| compound | symmetry | theory | theoretical E_g^dir − E_g (DD-RSH-CAM) [eV] |
|---|---|---|---|
| monoclinic HgSnS3 | P2_1/m | DD-RSH-CAM with spin-orbit coupling | 0.00 |
| triclinic La2B4O9 | P-1 | DD-RSH-CAM with spin-orbit coupling | 0.04 |
| triclinic BiNbO4 | P-1 | DD-RSH-CAM with spin-orbit coupling | 0.03 |
| trigonal ordered CdSe0.8S0.2 | P3m1 | DD-RSH-CAM with spin-orbit coupling | 0.00 |